Calculated properties

1. MgO (Fm-3m), Au on Mg's site, charge +2, spin 1/2, about D4h symmetry, nucleus: Mg with 6 O at 2.05 to 2.18 Å, 3.04 Å from the atom with the most spin, mean of 8 alike: PBEsol on HSE06 geometries (remark: the isotropic part lacks core polarization) A_iso(²⁵Mg) 0.71 MHz, anisotropic ²⁵Mg hyperfine coupling constant b (A∥ = a + 2b) -0.10 MHz